First-principles data

With revTPSS, we obtain for HfTi<sub>2</sub>TaO<sub>8</sub> in Pmmm (with the lattice vectors of HfTi<sub>2</sub>VO<sub>8</sub>) (remark: doubtful) an average DOS within approximately ±0.4 eV of the Fermi level of 0.312 states/eV per atom.
With DFT (PBEsol), we obtain for TaNbC2 in R-3m (+3% biaxial strain in the (0001) plane, other dimensions held) an average DOS within approximately ±0.2 eV of the Fermi level of 0.370 states/eV per atom and an average electron speed at the Fermi level of 6.906 10⁵ m/s.
With PBE0, we obtain for Sc<sub>2</sub>O<sub>2</sub>Se in I4/mmm a calculated band gap E<sub>g</sub> of 2.62 eV.
With EAM (force field), we obtain for TiCoAl<sub>2</sub> in P4/mmm a mean atomic volume of 15.3 Å3/atom.